a-In–Ga–Zn–O with cation ratio In:Ga:Zn = 4:1:1, O atom (bonded to 3 In; 3.46 Å from the defect) at an O vacancy holding two H (charge 0; as two H on metals; the missing O was bonded to 4 In; nearest metals In at 2.2 Å, In at 2.2 Å, In at 2.2 Å, In at 2.3 Å and In at 3.7 Å) | LAK on r2SCAN geometries (remark: such values missed their lab check; a learned potential made the glass; includes a lasting rearrangement of the glass) | electric quadrupole coupling constant C_Q of the O-17 nucleus 4.40 MHz
monoclinic ZrO2 (P21/c), vacancy of O, charge -1, spin 1/2, on the O site with 4 Zr at a mean 2.21 Å, about C1 symmetry, nucleus: Zr with 6 O at 2.11 to 2.22 Å, 3.31 Å from the atom with the most spin | PBEsol on HSE06 geometries | net unpaired spin inside the atomic Voronoi polyhedron 0.175 electrons
a single Cu adatom at an A step (with a square microfacet), with In in every second site of its edge, of Cu(111) | r2SCAN+rVV10 (remark: this method missed its lab check on metal adatoms; the adatom is metastable, as it's lower once it enters or rearranges the surface; the added element's arrangement is assumed) | adatom binding energy at the foot of the step, relative to the free atom (negative if bound) -3.833 eV
adsorbed layer of C atoms on Ir(211), slab area 1.09 × 10⁻¹⁴ cm² per cell | RPBE//rev-vdW-DF2 (remark: the surface itself rearranges; at best metastable in rev-vdW-DF2; lies above a mixture of thinner and denser layers in rev-vdW-DF2; may be far too high, as forms that rebuild the surface were set aside) | integral formation energy per adsorbate at 12.8 nm⁻², CH4(g)/H2(g) references 2.36 eV
attack of water on Si(OH)3-OSn(OH)3 (a cluster representing tin silicate) that breaks the Si–O bond in aqueous solution, +3 explicit H2O, pure H2O, associative | ωB97M-V/SMD//B3LYP-D4 (remark: this method missed its lab check; the change with temperature is unreliable; the metal has fewer neighbors than in many solids, so may react far more easily than its film; the metal may hold too few waters; forms with a further bridge, which can be much lower, were left out) | overall free-energy barrier ΔG‡ (80 °C, largest climb from the reactants or any earlier minimum) 66.1 kJ/mol | base-10 logarithm of the per-bond Eyring rate (s⁻¹) in neat water at 80 °C 3.1 | overall free-energy barrier ΔG‡ (160 °C, largest climb from the reactants or any earlier minimum) 67.9 kJ/mol | base-10 logarithm of the per-bond Eyring rate (s⁻¹) in neat water at 160 °C 4.8
HF decomposition (HF* → F* + H*) over O-modified Mo(110) with 10.7 O adatoms per nm², slab area 1.12 × 10⁻¹⁴ cm² per cell | harmonic transition-state theory on RPBE//rev-vdW-DF2 (remark: the layer has a lower arrangement that the search missed) | decadic logarithm of the forward rate coefficient in s⁻¹ at 200 °C 5.5 | decadic logarithm of the forward rate coefficient in s⁻¹ at 300 °C 6.8 | decadic logarithm of the forward rate coefficient in s⁻¹ at 400 °C 7.7 | log10 of the unblocked reaction probability per gas-surface encounter at 300 °C (no blocking by the layer) -8.4
CsHgBr3 (Pm-3m), r2SCAN structure | r2SCAN (remark: without dispersion, so weakly bound layers or chains may lie too far apart) | mean Fermi velocity v_F 5.00 ×10⁵ m/s
amorphous SiO2 with 4.1 OH/nm², MoO2Cl2 adsorbed on a full inhibitor layer of butyl(dimethylamino)dimethylsilane (bound by SiMe2(nBu)(NMe2) + H* → SiC6H15* + C2H7N; 2.1 per nm²), 1.45 nm² of surface per supercell | transition-state theory on HSE06-D3(BJ)//r2SCAN+rVV10 (remark: not checked against measurements; one patch of a glass that a learned potential made; the slab has a lower form; with estimated vibrations) | log10 of the rate coefficient for molecular desorption in s⁻¹ at 250 °C 11.2 | log10 of the rate coefficient for molecular desorption in s⁻¹ at 400 °C 12.4 | log10 of the rate coefficient for molecular desorption in s⁻¹ at 550 °C 13.1
amorphous InGaZnO4 cooled from the melt at 270 K/ps, O atom (bonded to 2 Ga and 1 Zn; 3.41 Å from the defect) at an O vacancy holding one H (charge -1; as H on metal; the missing O was bonded to 1 In and 3 Zn; nearest metals In at 1.6 Å, In at 1.8 Å, Zn at 2.0 Å, Zn at 3.6 Å and In at 3.9 Å) | r2SCAN (remark: not checked against measurements; a learned potential made the glass; metals trap two of the electrons, and in HSE06 such forms are almost never as stable as charge +1; includes a lasting rearrangement of the glass; without the cell's charged background, about 0.2 eV higher per unit of positive charge; with the core hole its sign may differ) | O 1s XPS binding energy shift (initial-state approximation) referenced to the mean of all O sites in the defect-free film -0.40 eV | initial-state O 1s core-level binding energy shift relative to the same atom in the defect-free structure -0.02 eV
decomposition of CHNH* to HCN* and H* on the Sc/Si-terminated (010) surface of ScSi indexed with c < a < b | rev-vdW-DF2 (remark: not checked against measurements) | ΔE_rxn (species adsorbed separately) 0.03 eV
non-polar orthorhombic (Pbcn) HfO2 with Si on 6.25% of the cation sites, with the dopants filling adjacent cation planes in turn, normal to the polar phase's c axis, unstrained Hf30Si2O64 supercell | PBEsol (remark: not checked against measurements) | total energy relative to the ferroelectric orthorhombic phase (Pca21) 35.0 meV per formula unit
Si:Bi (Fd-3m, [Bi] = 3.9×10²⁰ cm⁻³, 0.781% of Si sites), host at its undoped r2SCAN lattice constants, with an ordered array of neutral impurities | r2SCAN | direction-averaged linear strain of the lattice at zero stress 0.175 % | (Δa/a)/N_dopant 4.53 Å³
bare (100) face of TiN vs. amorphous SiO2 with 4.1 OH per nm², initial uptake of Mo(C6H6)2 after the inhibitor (dimethylamino)trimethylsilane (100 Pa; a layer with a one-molecule gap in each cell wherever it stays), precursor partial pressure 10 Pa | transition-state theory on optB88-vdW//r2SCAN+rVV10 (no better than guessing on published processes) (remark: r2SCAN+rVV10 missed its lab check on sticking probabilities; first steps on ideal surfaces, not a film's selectivity; one patch of a glass that a learned potential made; the slab has a lower form; this approach missed its lab check on selectivity; uptake on SiO2 is rough) | log10 of the uptake rate ratio, TiN(100) versus SiO2, 150 °C 11.1
a-In–Ga–Zn–O with cation ratio In:Ga:Zn = 1:1:2, nearest metal to an H on metal at interstitial H (charge -1) | HSE06 on r2SCAN geometries (remark: such values missed their lab check; a learned potential made the glass; some sites include a lasting rearrangement of the glass; most sites probably have a lower form) | mean absolute ⁶⁷Zn quadrupolar coupling constant C_Q over 14 sites where that atom is Zn 24.6 MHz | lower end of the range of ⁶⁷Zn C_Q magnitudes across 14 sites occupied by zinc 5.9 MHz | max abs(C_Q) of ⁶⁷Zn over 14 sites where the atom is Zn 44.4 MHz | 1σ spread in the magnitude of C_Q(⁶⁷Zn) across 14 Zn sites 10.2 MHz | size of the quadrupole coupling C_Q of ⁶⁷Zn (mean over the 9 sites where it's bonded to 3 O and 1 H) 27.5 MHz | size of the quadrupole coupling C_Q of ⁶⁷Zn (mean over the 4 sites where it's bonded to 4 O and 1 H) 21.2 MHz
pristine RuAl (110) facet, C atom (bonded to 3 C and Ru; one of 2 alike) of intact adsorbed tricarbonyl(2,3-dimethylbutadiene)ruthenium, surface coverage 1.00 nm⁻² | r2SCAN on r2SCAN+rVV10 geometries (remark: at best metastable, as a reacted form is lower) | net Bader charge of the carbon atom in the ground state -0.12 e | initial-state ΔBE(C 1s) range across like atoms (max − min) 0.21 eV
freestanding HfO2 membrane with (101) faces and 5 cation layers, derived from the tetragonal P42/nmc polymorph, 1 O removed from each face of the 45 Å² slab cell with 2 F added for each one, indexed using cell edges of 3.6, 3.6 and 5.2 Å | r2SCAN+rVV10 (remark: not checked against measurements; it may have no barrier to the lower form; only metastable; the k-mesh can miss a band edge) | electron affinity from the bulk CBM, averaged over both surfaces 3.27 eV
a-Al2O3 surface covered with fluorine at 7.2 atoms/nm², reaction Ru(tmm)(CO)3 → Ru(tmm)(CO)2* + CO (Ru(tmm)(CO)3 = tricarbonyl(trimethylenemethane)ruthenium), at a gas pressure of 10 Pa, in a 1.11 nm² simulation cell | transition-state theory on ωB97M-V//r2SCAN+rVV10 (remark: r2SCAN+rVV10 missed its lab check on sticking probabilities; one patch of a glass that a learned potential made; the slab has a lower form) | base-10 logarithm of the per-site net rate in s⁻¹ at 150 °C, assuming no competing reactions -7.6 | base-10 logarithm of the per-site net rate in s⁻¹ at 250 °C, assuming no competing reactions -6.3 | base-10 logarithm of the per-site net rate in s⁻¹ at 350 °C, assuming no competing reactions -5.4 | base-10 logarithm of the per-site net rate in s⁻¹ at 450 °C, assuming no competing reactions -4.8
N on O's site with added F near the interface of amorphous SiO2 on amorphous InGaZnO4 (model 2), 3.5 Å into the amorphous InGaZnO4 from interface 1 | HISS (remark: one site in one model; shallow levels aren't counted; includes a wider rearrangement of the stack) | equilibrium charge state for E_F = E_VBM of a-InGaZnO4 4 e | equilibrium charge state at E_F = E_C in a-InGaZnO4 -2 e
gaseous Ta(NH2), name: amidotantalum | binary-encounter-Bethe (BEB) theory on Hartree-Fock orbitals with an ωB97M-V threshold (remark: not checked against measurements; its ionization threshold is unsure; Hartree-Fock's electronic state may differ from DFT's) | peak electron-impact total ionization cross section (TICS) 9.13 Å² | peak position of the electron-impact ionization cross section 57 eV
gas-phase ion-pair formation e⁻ + (CH2SiCl2)2 → C2H3Cl4Si2⁺ (SMILES Cl[Si]1(Cl)[CH][Si](Cl)(Cl)C1) (rearranged) + H⁻ + e⁻, parent molecule: 1,1,3,3-tetrachloro-1,3-disilacyclobutane | PBE0-D3(BJ)//ωB97X-D3(BJ) (remark: not checked against measurements) | reaction threshold energy from thermochemistry at 0 K 11.96 eV
HCl adsorbed on GaN(0001), with H on three in four of the top Ga atoms, coverage 0.95 × 10¹⁴ cm⁻², molecular state | ωB97M-V//r2SCAN+rVV10 (remark: not checked against measurements; the slab has an unscreened polarization field; at best metastable, as a reacted form is lower in r2SCAN+rVV10) | energy of adsorption, negative when adsorption is favorable -0.12 eV
Sb_2 cluster on the clean distorted cubic TaN(100) surface, lowest-energy isomer identified, without surface reaction | r2SCAN+rVV10 (remark: this method missed its lab check; the slab's magnetism may be an artefact; a soft, vacancy-free slab, unlike the real crystal) | per-atom dissociation energy of the supported cluster into isolated adatoms 0.42 eV | adatom detachment energy (one atom, final state an isolated adatom) 0.84 eV | average energy per atom needed to remove all atoms of the cluster from the surface to vacuum as free atoms 3.38 eV
SiO2 on 4H-SiC(0001) and (000-1) (model 4), O atom (bonded to 2 Si at 1.64 Å with an angle of 131°; 3.1 Å from the defect's centre; 0.9 Å into the amorphous SiO2 from the interface at the Si face (0001) of 4H-SiC) at a regular C-C bond with added H (charge 0; spin moment 1 μB; 1.0 Å into the 4H-SiC from the interface at the Si face (0001) of 4H-SiC) in a stack | PBEsol ΔSCF on HSE06 geometries (remark: atoms' shifts narrowly missed their lab check; one small model of the interface; the mean of any spin-split line; the passivant doesn't stay bonded at the defect; the named bond stays whole, and another breaks) | ΔE_B(O 1s) referenced to the average line position inside the a-SiO2 layer without the defect -0.84 eV
gas-phase dissociative attachment (e + Pt(OH)2 → OH + Pt(OH)⁻) | PBE0-D3(BJ)//ωB97X-D3(BJ) (remark: not checked against measurements; a ground state's spin is unsure) | reaction threshold energy from thermochemistry at 0 K 1.77 eV